rhombohedral MgPt₂In₃ (R3m), neutral Bᵢ, simulation box of 24 atoms | DFT (PBE) | mean density of states in a window of roughly ±0.4 eV centred on EF: 0.401 states/eV per atom
Ga3Al2N5 (Cm), neutral N vacancy (site 3 of 5), 30-atom cell, from the pure elements | r2SCAN meta-GGA (remark: doubtful: it includes the strain energy of another functional's geometry) | defect formation enthalpy ΔHf: 4.81 eV
monoclinic ordered SiSe₀.₅S₁.₅ (Cm) | PBE+D3(BJ) | harmonic mean of the directional hole effective masses: 1.563 mₑ | ω_max(Γ) of the simulation cell: 592.9 cm⁻¹ | mixing energy relative to SiSe₂ and SiS₂ in the C2/c structure: 3.694 meV/atom
Cu3RhCo2Al6 (Cmmm) | PET-OMat-S (machine-learned potential) | E_f: -0.47 eV/atom
titanium carbide (TiC), slab cut parallel to the (001) plane, ~9 Å thick, outermost Ti replaced by Hf | WC | work function Φ: 3.82 eV
rhombohedral GST124 (GeSb₂Te₄) (R3m), isolated sheet, 2-layer | HSE06 hybrid DFT (remark: doubtful) | CBM depth below vacuum: 4.08 eV
CoNiSi4 (C2/m), (100) surface, 6.2 Å film | r2SCAN meta-GGA (remark: doubtful: it includes the strain energy of another functional's geometry) | surface energy per unit area: 1.43 J m⁻²
trigonal W₃MoS₄Te₄ (P3m1), neutral V_Te (site 3 of 4), 36 atoms per supercell, pure elements as reference | DFT (PBE) (remark: doubtful: it includes the strain energy of another functional's geometry) | defect formation enthalpy ΔHf: 1.59 eV